Simulation summary

When polar Pca2₁ Hf0.5Zr0.5O2 with cation-site fractions of 9.38% La and 9.38% V (zero stress, single Hf13Zr13La3V3O64 SQS, single domain, axis 1 ∥ long axis, axis 3 ∥ P (fluorite reference)) is calculated with r2SCAN+rVV10 (remark: not checked against measurements; the polar phase is strongly distorted), the piezoelectric tensor component e31 is -3.61 C m⁻², the piezoelectric tensor component e32 is -2.29 C m⁻², the piezoelectric tensor component e15 is -0.41 C m⁻² and the piezoelectric tensor component e24 is 0.84 C m⁻².